NiRuMo$_2$Si$_2$ in R3m by r²SCAN → total magnetic moment per atom 0.32 μB per atom
AlCu$_3$Co in I4mm by AM05 → total magnetic moment per atom 0.25 μB per atom